Simulation summary

| crystal | symmetry | case | method | remark | surface energy σ [J/m2] | measured |
|---|---|---|---|---|---|---|
| wurtzite AlN(11-20) surface | P63mc | 7.8 Å thick film | vdW-DF-cx | doubtful: it includes the strain energy of another functional's geometry | 2.8 | - |
| rhombohedral AlBN2(11-20) surface | R3m | 7.1 Å thick film | DFT-PBEsol | - | 1.4 | - |
| zinc-blende GaAs | F-43m | (110) surface, 14.1 Å film | DFT-PBEsol | - | 0.7 | surface energy 0.87 J/m² ((110) face, fracture energy, fracture experiments) |
| alpha-Cr(110) surface | - | 10.1 Å thick film | PET-OMat-S (machine-learned potential) | - | 3.2 | Cr (bcc, Im-3m): mean surface energy 2.2 J/m² |
| hexagonal lithium carbide (LiC6) | P6/mmm | (10-10) facet, 3.7 Å thick film | DFT-PBEsol | - | 3.9 | - |
| orthorhombic FeSbAs(100) surface | Pmn21 | 7.6 Å thick film | PBEsol+U | doubtful: it includes the strain energy of another functional's geometry | 1.4 | - |
| hexagonal ScCu2N2I(11-20) surface | P-6m2 | 8.1 Å thick film | DFT-PBEsol | - | 0.6 | - |
| ferroelectric NaNO2(010) surface | - | 8.1 Å thick film | LAK | doubtful: it includes the strain energy of another functional's geometry | 0.5 | - |